Computed values

alpha-quartz SiO₂ in #154, biaxially strained by +1.2% in the (0001) plane | r²SCAN+D4 | E_strain 0.580 meV atom⁻¹ | mean biaxial stress (tension positive) 1.073 GPa
rocksalt ZrN in #225 | PET-OMat-S (machine-learned potential) | VRH shear modulus G 128.3 GPa | E_Hill 326.4 GPa | isotropic Poisson ratio (VRH) 0.271 | vL (polycrystal) 7.538 km/s | S-wave velocity of the polycrystalline material 4.222 km/s | Debye temperature from elastic constants 608.8 K; vs measured: shear modulus = 160 GPa, Young's modulus = 510 GPa (fcc), Poisson's ratio = 0.25, Debye temperature = 515 K (B1, calorimetric, computed per mole of metal atoms only, low-temperature specific heat)
Cd4SnSiO8 in I-4, -1.5% uniaxial strain along [001] | HSE06@PBE | calculated bandgap 2.5 eV
SnCdTeSe in #5 | r²SCAN | near-Fermi-level density of states (DOS, window half-width ≈ 0.2 eV) 0.178 states/eV per atom
LaSi₂NbO₈ in #119 | PBE | a-axis length 6.946 Å | lattice parameter c 6.031 Å | density ρ 4.748 g/cm³ | ⟨dNN⟩ 1.756 Å | shortest center-to-vertex distance in the La coordination polyhedron 2.345 Å | longest La bond length in the first coordination shell 2.469 Å
RuNiGaAl in P4mm, -3% biaxial strain in the (001) plane, other dimensions held | PBEsol | near-Fermi-level density of states (DOS, window half-width ≈ 0.2 eV) 0.341 states/eV per atom | average Fermi velocity 5.455 10⁵ m/s | E_strain 33.71 meV atom⁻¹ | mean biaxial stress (tension positive) -15.28 GPa
AuAgGa₂ in #225, at 12 GPa | r²SCAN+D3(BJ) | near-Fermi-level density of states (DOS, window half-width ≈ 0.2 eV) 0.352 states/eV per atom | average Fermi velocity 10.98 10⁵ m/s
LuAgMnO₄ in #57 | r²SCAN | largest on-site spin moment 3.020 μ_B
Li₃CoAl₉Si₅ in #189 | PBE | volume 16 A^3/atom
CuBr in #205 | MS2 | enthalpy of formation -0.1 eV/atom; vs measured: CuBr (sphalerite, F-43m): formation enthalpy = -104.6 kJ/mol, or -0.5421 eV/atom
K₂MnNiF₈ in #14 | PBE+U | a-axis length 6.128 Å | cell parameter along the b axis 7.651 Å | lattice parameter c 7.675 Å | ∠(a, c) of the conventional cell 94.60 °
antiperovskite Sc₃BPb, shear strain of +4.5% between the [110] and [001] directions | rSCAN | near-Fermi-level density of states (DOS, window half-width ≈ 0.2 eV) 0.227 states/eV per atom | E_strain 8.262 meV atom⁻¹ | shear stress σs 2.904 GPa